{"compound": "CsPb₂MnBr₈ (cesium lead manganese bromide)", "space_group": "P1̄", "method": "r²SCAN+U+rVV10", "spin polarisation of current [%]": 100}